Computed values

a free-standing (001) film of 3 cation layers cut from polar orthorhombic (Pca21) Hf0.5Zr0.5O2, polar axis c, Hf and Zr in alternate planes, with 1 × (OH⁻ added on the positive face and H⁺ added on the negative face) per 26 Å² cell by PBEsol on r²SCAN+rVV10 geometries (remark: not checked against measurements; the bare film is only metastable) -> H2O uptake energy of the bare film, normalised to the number of charge pairs placed on its faces (negative if favourable) -3.255 eV
free-standing (010) slab of nonpolar orthorhombic (Pbcn) ZrO2 with 6 cation layers, Miller indices referred to a 5.0 × 5.6 × 5.2 Å cell, 2 H2O adsorbed per 26 Å² surface cell on each side by PBEsol on r²SCAN+rVV10 geometries (remark: the same calculation in r2SCAN+rVV10 missed its lab check; the Pbcn crystal isn't quite a minimum; the bare film is only metastable; it may have no barrier to the lower form; only metastable) -> E_ads per H2O on the clean slab (negative if exothermic) -2.071 eV
unsupported 4-cation-layer (011) slab cleaved from ferroelectric o-HfO2 (Pca21), polar axis [001], coverage of 3 H2O per 37 Å² on each face, with 1 H⁺ per 37 Å² shifted from the positive face to the negative face by HSE06 on r²SCAN+rVV10 geometries (remark: not checked against measurements; the bare film is only metastable) -> H2O adsorption energy per cell relative to the bare film (negative = favorable) -8.360 eV